Within DFT (PBE), Hf substituting for Nb in TaNbP2 (space group Imm2) (under -2% of biaxial strain in the (001) plane ({001} on the underlying tetragonal axes), 11.1% Hf) is found to have a cell length a of 3.265 Å, a length of lattice vector b of 3.280 Å, a c-axis length of 11.74 Å, a mean dopant–neighbour distance over the 6 closest atoms of 2.560 Å and a volume change per atom of 0.540 %.

Within PET-MAD-S 1.6 (machine-learned potential), NaTiAsCl (space group R3m) (remark: without LO-TO splitting) is found to have a highest-frequency Γ mode without LO–TO splitting of 255 1/cm.

Within DFT (PBE), LuY2Ni3Sb3 (space group P3m1) is found to have an E_form of -0.90 eV atom⁻¹.

a (010)-oriented ordered Sn0.5Ge0.5 surface (space group Imm2) (14.4 Å slab, dangling bonds saturated with H) was studied in DFT (PBE), where its z_max − z_min of the non-H nuclei in the slab equals 11.59 Å and its d_min (non-H atoms only) equals 2.491 Å.